SiO2 (amorphous, 4.1 surface OH per nm²), Hf atom (bonded to 4 O, and to O of the surface) of intact adsorbed Hf(OEt)4, coverage 0.34 per nm²
functional: r²SCAN+rVV10
remark: one small patch, and a learned potential made the glass; the surface is metastable, as it has a lower form; at best metastable, as a reacted form is lower
min. Hf-O bond distance: 1.91 Å
largest bond length d(Hf–O): 2.01 Å
d(Hf–O_surf): 2.37 Å
vertical position with respect to the top non-H surface atom prior to adsorption: 1.6 Å

bare monoclinic HfO2(001), surface Hf atom (bonded to 4 O, and to O of the adsorbate; 0.9 Å below the adsorbate-free surface's top heavy atom) beside intact adsorbed iPrOH, coverage 0.95 per nm²
functional: r²SCAN+rVV10
remark: the surface is metastable, as it has a lower form; at best metastable, as a reacted form is lower; a bond of the surface opens
min. Hf-O bond distance: 1.91 Å
largest bond length d(Hf–O): 2.12 Å
hafnium–oxygen bond distance to the adsorbate: 2.17 Å